Formula  System  Method  Remark  Basal-plane high-frequency permittivity ε∞,11, 3 ∥ c  out-of-plane optical dielectric constant (parallel to c)
wurtzite GaN with Zn on 8.33% of the cation sites and Ti on 8.33% of the cation sites  (0001) film at -2% biaxial strain, one quasi-random Ga40Zn4Ti4N48 cell  LDA  the same calculation in r2SCAN+rVV10 missed its lab check  6.02  6.52